Compound; Symmetry; System; lab value; Theory; Remark; γ_surf [J m-2]
ordered TaAs₀.₅P₀.₅; Imm2; (010) facet, slab thickness = 6.8 Å; -; PBE; -; 2.4
InBAsP; Pmn2₁; (100) facet, slab thickness = 7.4 Å; -; PBE+D3(BJ); doubtful: it includes the strain energy of another functional's geometry; 0.8
pyrite-type SiP2; Pa-3; (001) surface, 5.7 Å film; -; PBE; doubtful: it includes the strain energy of another functional's geometry; 0.4
C49 ZrSi₂; -; (110) facet, slab thickness = 3.6 Å; -; PET-OMat-S (machine-learned potential); -; 1.7
SnIn₃; Cm; (010) facet, slab thickness = 8.3 Å; -; PBE; doubtful: it includes the strain energy of another functional's geometry; 0.2
NiFe₂NO; I4mm; (110) facet, slab thickness = 4.0 Å; -; PET-OMat-S (machine-learned potential); -; 0.7
TiP-type ZrAs; -; (112̄0) facet, slab thickness = 5.7 Å; -; MACE-MPA-0 (machine-learned potential); -; 1.4
CoTi; Pm3̄m; (110) facet, slab thickness = 8.3 Å; -; MEAM (force field); -; 2.7
PbSnSi₃CGe₄; Cm; (010) facet, slab thickness = 3.9 Å; -; PW91; doubtful: it includes the strain energy of another functional's geometry; 0.5
Sn₂CuAuPd; P3m1; (112̄0) facet, slab thickness = 4.4 Å; -; r2SCAN; -; 0.7
orthorhombic NiGe; Pnma; (001) facet, slab thickness = 11.5 Å; -; PBEsol; -; 1.6
zinc-blende GaSb; F-43m; (110) surface, 17.3 Å film; -; PBE+D3(BJ); doubtful: it includes the strain energy of another functional's geometry; 0.7
Mg5Se2Te3; C2/m; (100) surface, 9.2 Å film; -; CHGNet 0.3.0 (machine-learned potential); -; 0.2
BNbO4; I41/amd; (110) surface, 4.4 Å film; -; SevenNet-l3i5 (machine-learned potential); -; 1.3
rock-salt RbF; Fm3̄m; (001) facet, slab thickness = 14.4 Å; -; AM05; -; 0.2
CsTlClI; P4mm; (110) surface, 6.8 Å film; -; PET-OMat-S+D3(BJ) (machine-learned potential); -; 0.1
anti-NiAs-type NbN; -; (101̄0) facet, slab thickness = 10.3 Å; -; PBE; -; 2.2
GeSiCSn; P3m1; (112̄0) facet, slab thickness = 7.4 Å; -; PBE+D3(BJ); doubtful: it includes the strain energy of another functional's geometry; 1.1
MoZrP₂; P6̄m2; (112̄0) facet, slab thickness = 4.9 Å; -; PBE; doubtful: it includes the strain energy of another functional's geometry; 1.9
AgCu; C2/m; (001) surface, 12.9 Å film; -; r2SCAN; -; 1.2
Ru₂CrLi; Fm3̄m; (110) facet, slab thickness = 10.3 Å; -; MACE-MPA-0 (machine-learned potential); -; 1.8
NiFe; P-6m2; (11-20) surface, 6.2 Å film; -; MEAM (force field); -; 2.2
In3NPSb; P3m1; (11-20) surface, 6.1 Å film; -; PET-OMAD-S (machine-learned potential); -; 0.4
alumotantite (TaAlO₄); -; (010) facet, slab thickness = 16.9 Å; -; AM05; doubtful: it includes the strain energy of another functional's geometry; 1.5
hexagonal close-packed Ag; -; (101̄0) facet, slab thickness = 7.5 Å; Ag (Fm-3m): mean surface energy = 1.14 J/m²; SCC-DFTB (tight binding); -; 1.1
LaSbTe; P4/nmm; (100) surface, 6.6 Å film; -; PBEsol; doubtful: it includes the strain energy of another functional's geometry; 1.0
Al₂GeSiO₇; Cm; (010) facet, slab thickness = 7.9 Å; -; MACE-MPA-0 (machine-learned potential); -; 1.6
PtIr₃; P6₃/mmc; (0001) facet, slab thickness = 6.7 Å; -; PBEsol; -; 2.2
Ga₄P₂AsSb; R3m; (112̄0) facet, slab thickness = 8.1 Å; -; MACE-MPA-0 (machine-learned potential); -; 0.5
MgSiO₃; C2/m; (001) facet, slab thickness = 5.5 Å; -; revPBE; doubtful: it includes the strain energy of another functional's geometry; 1.2
BaAl4; I4/mmm; (100) surface, 9.2 Å film; -; PET-OMAD-S (machine-learned potential); -; 0.8
CoMn; Pm3̄m; (110) facet, slab thickness = 7.9 Å; -; PET-OMat-S (machine-learned potential); -; 2.4